First-principles data

compound  space group  theory  result
Hf4Cu2AsP  Pm  r2SCAN meta-GGA  elastic stiffness C46 16.4 GPa
Zr2Ni4Al3  Cmce  r2SCAN meta-GGA  mean Bader atomic volume of zirconium 14.2 Å^3; mean Bader atomic volume of nickel 19.4 Å^3; mean Bader atomic volume of aluminum 7.7 Å^3
monoclinic Ca2Co2P2N  #12  r2SCAN meta-GGA  net magnetization 0.24 μ_B/atom
tetragonal Fe3Pd12Al intermetallic  #123  r2SCAN meta-GGA  average Bader charge of Fe 0.84 e; average Bader charge of Pd -0.36 e; average Bader charge of Al 1.74 e